Calculated properties

We ran r2SCAN+rVV10 on atomic Cl adsorbed on fluorinated monoclinic HfO2(001), with 7.6 bridging F per nm² (0.95 adsorbates per nm²) (remark: one of several forms of this termination; the surface is metastable, as it has a lower form) and found that its shortest Cl-Hf bond length between adsorbate and surface is 2.54 Å.